{"compound": "α-cristobalite SiO2(101) surface with 4.9 single silanol groups per nm²", "system": "surface O atom (bonded to Si, and to Mo of the adsorbate; 0.5 Å below the adsorbate-free surface's top heavy atom) beside the adsorbed product of the step O-Mo(NtBu)2(NMe2)* + NH3 → O-Mo(NtBu)2(NH2)* + HNMe2 (earlier: Mo(NtBu)2(NMe2)2 binds at O-H and loses NMe2 as HNMe2), adsorption density 0.61 nm⁻²", "method": "HSE06 ΔSCF on r2SCAN+rVV10 geometries", "remark": "its lab check passed, but had no case like this; the product may have lower forms", "core-level O 1s binding energy (from the vacuum level of the adsorbate-free surface, calibrated to one measured line) [eV]": 536.71, "core-level O 1s binding-energy shift (relative to the substrate's own line) [eV]": -1.24}
{"compound": "bare monoclinic-phase HfO2 (-111) substrate", "system": "surface O atom (bonded to 2 Hf, and to Al of the adsorbate; level with the adsorbate-free surface's top heavy atom) beside intact adsorbed AlMe2Cl, adsorption density 0.76 nm⁻²", "method": "PBEsol ΔSCF on r2SCAN+rVV10 geometries", "remark": "its lab check passed, but had no case like this", "core-level O 1s binding energy (from the vacuum level of the adsorbate-free surface, calibrated to one measured line) [eV]": 535.53, "core-level O 1s binding-energy shift (relative to the substrate's own line) [eV]": -0.12}